First-principles data

Crystal	Symmetry	System	Method	Remark	Result
orthorhombic lead cadmium telluride (PbCdTe2)	Pmn21, #31	-	WC	-	ΔHf -0.3 eV atom⁻¹
cubic cadmium zinc selenide (CdZn3Se4)	P-43m, #215	-	r2SCAN+D3(BJ)	-	G_VRH 24.67 GPa; VRH Young's modulus 65.56 GPa; elastic tensor component C11 84.05 GPa; elastic tensor component C12 53.82 GPa; elastic tensor component C44 34.24 GPa
monoclinic SnSiGe2	Pm, #6	+0.75% (100) biaxial strain	PBE	-	D(E) averaged from about 0.4 eV below to about 0.4 eV above EF 0.079 states/eV per atom; E_strained − E_unstrained 1.036 meV atom⁻¹; average in-plane stress (σxx + σyy)/2 (tensile > 0) 0.903 GPa
tetragonal TaRuCoAl intermetallic	P4mm, #99	-	PBEsol	doubtful: it includes the strain energy of another functional's geometry	ΔHf -0.5 eV atom⁻¹